Within r2SCAN with semicore states, an O atom (bonded to 1 In, 1 Ga and 1 Zn at 1.85 to 2.01 Å) in amorphous InGaZnO4 (defect-free, quenched sample 1) (remark: such values missed their lab check; a learned potential made the glass) is found to have a C_Q (e²qQ/h) of ¹⁷O of 5.22 MHz.
An O atom (bonded to 2 In and 2 Zn at 1.95 to 2.17 Å) in a-InGaZnO (In:Ga:Zn = 2:1:1) (defect-free, quenched sample 6) was studied in LAK on r2SCAN geometries (remark: such values missed their lab check; a learned potential made the glass), where its C_Q (e²qQ/h) of ¹⁷O equals -1.89 MHz.
Within LAK on r2SCAN geometries, an O atom (bonded to 3 In; 2.78 Å from the defect) at interstitial H (charge -1; as H on metal; nearest metals In at 1.8 Å, In at 2.0 Å, In at 3.1 Å, In at 3.4 Å and In at 3.4 Å) in amorphous In2O3 (remark: such values missed their lab check; a learned potential made the glass; usually not the lowest form at this charge; includes a lasting rearrangement of the glass) is found to have a C_Q (e²qQ/h) of ¹⁷O of 4.70 MHz.
An O atom (bonded to 1 In and 3 Zn; to 1 In and 2 Zn without the defect; 3.75 Å from the defect) at interstitial H (charge +1; as a hydroxyl; nearest metals Zn at 2.4 Å, In at 2.5 Å, Ga at 2.6 Å, Ga at 2.9 Å and In at 2.9 Å) in a-InGaZnO (In:Ga:Zn = 3:1:2) was studied in LAK on r2SCAN geometries (remark: such values missed their lab check; a learned potential made the glass; includes a lasting rearrangement of the glass), where its C_Q (e²qQ/h) of ¹⁷O equals 3.47 MHz.
An O atom (bonded to 2 In, 1 Ga and 1 Zn; 2.79 Å from the defect) at an O vacancy (charge +2; the missing O was bonded to 2 In and 1 Zn; nearest metals Zn at 2.0 Å, In at 2.4 Å, In at 2.5 Å, In at 3.4 Å and In at 3.5 Å) in a-InGaZnO (In:Ga:Zn = 5:1:3) was studied in HSE06 on r2SCAN geometries (remark: such values missed their lab check; a learned potential made the glass), where its C_Q (e²qQ/h) of ¹⁷O equals 3.93 MHz.
An O atom (bonded to 1 In and 3 Zn; 3.29 Å from the defect) at interstitial H (charge -1; as a hydroxyl; nearest metals Zn at 2.4 Å, In at 2.6 Å, In at 2.8 Å, In at 2.9 Å and In at 3.1 Å) in a-InGaZnO (In:Ga:Zn = 5:1:6) was studied in LAK on r2SCAN geometries (remark: such values missed their lab check; a learned potential made the glass; metals trap two of the electrons, and in HSE06 such forms are almost never as stable as charge +1; includes a lasting rearrangement of the glass), where its C_Q (e²qQ/h) of ¹⁷O equals -1.32 MHz.
An O atom (bonded to 3 In and 1 Zn; 3.77 Å from the defect) at interstitial H (charge -1; as a hydroxyl; nearest metals In at 2.6 Å, Zn at 2.6 Å, In at 2.6 Å, Zn at 2.7 Å and In at 2.9 Å) in amorphous In-Zn oxide (In:Zn = 1:1) was studied in r²SCAN (remark: such values missed their lab check; a learned potential made the glass; it may ionize in a larger cell; metals trap two of the electrons, and in HSE06 such forms are almost never as stable as charge +1), where its C_Q (e²qQ/h) of ¹⁷O equals -2.11 MHz and its ηQ equals 0.70.
Within HSE06 on r2SCAN geometries, an O atom (bonded to 2 In and 1 Ga; 2.89 Å from the defect) at an O vacancy (charge +2; the missing O was bonded to 3 In; nearest metals In at 2.3 Å, In at 2.4 Å, In at 2.7 Å, Ga at 3.0 Å and Zn at 3.1 Å) in a-InGaZnO (In:Ga:Zn = 4:2:3) (remark: such values missed their lab check; a learned potential made the glass; includes a lasting rearrangement of the glass) is found to have a C_Q (e²qQ/h) of ¹⁷O of 6.59 MHz.